DFT results

[r2SCAN] VCu in P4/mmm, tetragonal (remark: doubtful): density of electronic states g(E) within roughly 0.2 eV on either side of the Fermi level = 1.003 states/eV per atom, mean Fermi velocity ⟨v_F⟩ = 4.228 10⁵ m/s
[DD-RSH-CAM] cubic zinc sulfide, +1.6% biaxial strain in the (110) plane: theoretical min. direct gap = 3.827 eV; vs measured: unstrained ZnS (sphalerite, F-43m): band gap = 3.54 eV (298 K)
[r2SCAN] MgLa₃O in Pm3̄m, cubic: lowest zone-center optical phonon frequency (negative if imaginary) = 76.17 cm⁻¹
[rev-vdW-DF2] NbReMo₂Se₈ in Pmm2, orthorhombic, -1.5% biaxial strain in the (010) plane: density of electronic states g(E) within roughly 0.4 eV on either side of the Fermi level = 0.456 states/eV per atom
[HSE06] HfThCl8 in I-4m2: mean atomic volume = 25.4 Å3/atom
[vdW-DF-C09] calcium diazenide in I4/mmm, tetragonal: product of resistivity and electron mean free path in the ab plane = 13.38 10⁻¹⁶ Ω m², ρλ figure of merit for c-axis transport = 6.265 10⁻¹⁶ Ω m²
[PBEsol] BaAsF in Cmcm, orthorhombic, +1% biaxial strain in the (001) plane (remark: doubtful): density of electronic states g(E) within roughly 0.2 eV on either side of the Fermi level = 0.163 states/eV per atom
[PBEsol] chalcopyrite cadmium silicon phosphide: shear modulus (VRH average) = 40.40 GPa, VRH Young's modulus = 104.2 GPa, C11 = 123.7 GPa, C12 = 61.02 GPa, C13 = 66.75 GPa, C33 = 108.5 GPa